Computed values

Formula, Symmetry, Theory, Result
half-Heusler NiYSb, -, HSE06 hybrid DFT, theoretical energy band gap 0.48 eV
calcium tungsten oxide, "P2/c, monoclinic", HSE06 hybrid DFT, theoretical lowest direct band-gap energy E_dir 5.303 eV
Ag2Ca3Ge, "P4/mmm, tetragonal", MACE-MPA-0 (machine-learned potential), bulk elastic modulus 36 GPa
ordered MgS0.5Se0.25Te0.25, "P4mm, tetragonal", SCAN, theoretical energy band gap 1.59 eV